Computed values

At the r²SCAN+rVV10 level, the 16-cation-layer free-standing (11-20) slab of hexagonal wurtzite GaN (P63mc) (unpassivated) (remark: not checked against measurements) shows a surface stress σ_s parallel to the 5.19 Å side of the cell (+ tensile, − compressive) of -0.90 N/m, a surface stress τ transverse to the 5.19 Å unit-cell edge (τ > 0 tensile) of -0.85 N/m and an abs. shear surface stress (along the 5.19 Å cell axis) of 0.01 N/m.